Simulation summary

At the PBEsol on HSE06 geometries level, the $\mathrm{W_{i}}$ defect in 4H-silicon carbide (4H polytype, charge +3, spin 1/2, about Cs symmetry, nucleus: C with 3 Si at 1.87 to 1.97 Å and 1 W at 1.98 Å, 1.98 Å from the atom with the most spin) shows an isotropic ¹³C hyperfine coupling a of -0.91 MHz, an axial ¹³C hyperfine coupling b (A∥ = a + 2b) of 12.0 MHz and a net spin on the atom (in its Voronoi cell) of 0.122 electrons.
At the HSE06 level, the $\mathrm{C_{i}}$ defect in cubic diamond (carbon) (charge -1, spin 1/2, about C2v symmetry, nucleus: C with 3 C at 1.30 to 1.40 Å, part of the defect, 1.3 Å from the atom with the most spin) shows an isotropic ¹³C hyperfine coupling a of -30.7 MHz, an axial ¹³C hyperfine coupling b (A∥ = a + 2b) of -2.46 MHz, a net spin on the atom (in its Voronoi cell) of 0.005 electrons, a net s spin on the atom (in its PAW sphere) of -0.004 electrons and a net p spin on the atom (in its PAW sphere) of -0.009 electrons.
According to HSE06, the $\mathrm{C_{O}}$ defect in beta-gallium(III) oxide (charge +1, spin 1/2, on the O site with 3 Ga at a mean 1.87 Å, about Cs symmetry, nucleus: C with 1 O at 1.45 Å and 3 Ga at 1.97 to 2.27 Å, part of the defect and with the most spin) (remark: this charge is never the stable one) has an isotropic ¹³C hyperfine coupling a of 86.1 MHz, an axial ¹³C hyperfine coupling b (A∥ = a + 2b) of 60.6 MHz, a net spin on the atom (in its Voronoi cell) of 0.609 electrons, a net s spin on the atom (in its PAW sphere) of 0.023 electrons and a net p spin on the atom (in its PAW sphere) of 0.325 electrons.
According to DD-PBE0 on HSE06 geometries, the $\mathrm{C_{i}}$ defect in β-silicon nitride (space group P6$_{3}$/m, #176) (charge -1, spin 1/2, about Cs symmetry, nucleus: C with 1 N at 1.47 Å and 3 Si at 1.84 to 1.85 Å, part of the defect, 1.47 Å from the atom with the most spin) has an isotropic ¹³C hyperfine coupling a of -19.7 MHz, an axial ¹³C hyperfine coupling b (A∥ = a + 2b) of -2.60 MHz and a net spin on the atom (in its Voronoi cell) of 0.028 electrons.
At the HSE06 level, the $\mathrm{C_{i}}$ defect in monoclinic zirconium dioxide (charge +3, spin 1/2, about C1 symmetry, nucleus: C with 3 O at 1.35 to 1.39 Å and 3 Zr at 2.65 to 2.76 Å, part of the defect and with the most spin) (remark: this charge is never the stable one) shows an isotropic ¹³C hyperfine coupling a of 439 MHz, an axial ¹³C hyperfine coupling b (A∥ = a + 2b) of 61.8 MHz, a net spin on the atom (in its Voronoi cell) of 0.590 electrons, a net s spin on the atom (in its PAW sphere) of 0.067 electrons and a net p spin on the atom (in its PAW sphere) of 0.303 electrons.
According to DD-PBE0 on HSE06 geometries, the ($\mathrm{C_{i}}$–$\mathrm{F_{i}}$) defect complex in diamond cubic silicon (charge 0, spin 1/2, about Cs symmetry, nucleus: C with 3 Si at 1.79 to 1.87 Å, part of the defect and with the most spin) (remark: sensitive to the k-mesh) has an isotropic ¹³C hyperfine coupling a of 44.5 MHz, an axial ¹³C hyperfine coupling b (A∥ = a + 2b) of 45.4 MHz and a net spin on the atom (in its Voronoi cell) of 0.512 electrons.
According to r²SCAN on HSE06 geometries, the $\mathrm{C_{O}}$ defect in ordered Hf$_{0.5}$Zr$_{0.5}$O$_{2}$ (space group Pc, #7) (polar orthorhombic phase, Hf and Zr in alternate (001) planes, charge +3, spin 1/2, on the O site with 2 Hf and 2 Zr at a mean 2.19 Å, about C1 symmetry, nucleus: C with 2 O at 1.38 to 1.39 Å, 1 Hf at 2.26 Å and 2 Zr at 2.32 to 2.74 Å, part of the defect and with the most spin) (remark: in a test radical the isotropic part was over 25% off the all-electron value) has an isotropic ¹³C hyperfine coupling a of 125 MHz and an axial ¹³C hyperfine coupling b (A∥ = a + 2b) of 65.7 MHz.
According to r²SCAN on HSE06 geometries, the ($\mathrm{C_{O}}$–$\mathrm{Ge_{Si}}$) defect complex in α-quartz silicon dioxide (charge 0, spin 1, about C1 symmetry, nucleus: C with 1 Si at 1.79 Å and 1 Ge at 1.85 Å, part of the defect and with the most spin) (remark: in a test radical the isotropic part was over 25% off the all-electron value) has an isotropic ¹³C hyperfine coupling a of 202 MHz and an axial ¹³C hyperfine coupling b (A∥ = a + 2b) of -37.4 MHz.